Simulation summary

The (101) facet of tetragonal GaInCu$_2$Te$_4$ [I$\bar{4}$] was studied in r2SCAN, where its surface energy equals 0.40 J m⁻².

Within r2SCAN, tetragonal Zr$_3$Si$_2$ [P4/mbm] is found to have an energy width of the hyperbolic regime of 0.00 eV, a CIELAB chroma C*$_{ab}$ of 5, a color coordinate L* of 75, a redness (a*) of 0.00, a CIE 1976 colour parameter b* of 5 and a lowest principal plasma energy of 3.47 eV.

orthorhombic Al$_2$EuS$_4$ [Cccm] was studied in r2SCAN (remark: without scattering by spins), where its lattice thermal conductivity along the a axis at 300 K from the Boltzmann transport equation with r2SCAN equals 7.95 W/mK, its BTE-calculated b-direction phonon thermal conductivity κ$_{ph}$ at 300 K in r2SCAN equals 2.07 W/mK, its lattice thermal conductivity κ$_L$ in the c direction at 300 K from the phonon BTE with the r2SCAN functional equals 2.13 W/mK, its lattice contribution to the thermal conductivity at 300 K (directional average, single isotope per element, r2SCAN + BTE) equals 4.09 W/mK and its lattice thermal conductivity along the most conductive direction at 300 K (BTE, r2SCAN) equals 7.95 W/mK.

trigonal Ta$_2$FeBa$_3$O$_9$ [P$\bar{3}$m1] was studied in r²SCAN+U, where its calculated minimum direct energy gap equals 2.17 eV.